{"formula": "diamond cubic silicon", "sg": "Fd-3m", "case": "point defect Ru_i, charge 0, spin 1, about Td symmetry, nucleus: Si with 4 Si at 2.35 to 2.36 Å, 5.93 Å from the atom with the most spin, mean of 12 alike", "xc": "DD-PBE0 on HSE06 geometries", "remark": "the isotropic part lacks core polarization", "isotropic part of the ²⁹Si hyperfine tensor [MHz]": -2.58, "²⁹Si anisotropic HFCC A_aniso (A∥ = A_iso + 2A_aniso) [MHz]": -0.34}